PBEsol on r2SCAN+rVV10 geometries run on a shorted capacitor of wurtzite Al0.67Sc0.33N (0001) between Mo(110) electrodes, 8 cation planes thick, ordered alloy with zigzag chains of the rarer cation, bcc Mo strained to fit the film, single domain, with 1/3 O added for each outermost cation at its top interface, polarized away from the top interface (remark: not checked against measurements; an interface reacted; includes any change in the interface's reconstruction) finished: energy change from the stoichiometric interface (relative to O2 at 0 K, uncorrected) = -3.23 eV per O added
PBEsol on r2SCAN+rVV10 geometries run on a shorted capacitor of polar (Pca21) Hf0.5Zr0.5O2 (001) between Ta-ended TaN(111) electrodes, 8 cation planes thick, ordered alloy, rock-salt TaN strained to fit the film, abrupt single-domain model, polarization counted from cubic fluorite, with 1 O added for each outermost cation at its top interface, polarized away from the top interface (remark: not checked against measurements; an electrode reconstructed in the reference capacitor; includes any change in the interface's reconstruction) finished: energy change from the stoichiometric interface (relative to O2 at 0 K, uncorrected) = -4.79 eV per O added
LDA on r2SCAN+rVV10 geometries run on shorted Hf0.5Zr0.5O2-based FeCAP (Pca21 phase, (111) orientation) with Ir(111) electrodes, 6 cation planes thick, ordered alloy, fcc Ir strained to fit the film, abrupt single-domain model, polarization counted from cubic fluorite, with 1/2 O added for each outermost cation at its top interface, polarized away from the top interface (remark: not checked against measurements; includes any change in the interface's reconstruction) finished: energy change from the stoichiometric interface (relative to O2 at 0 K, uncorrected) = -1.66 eV per O added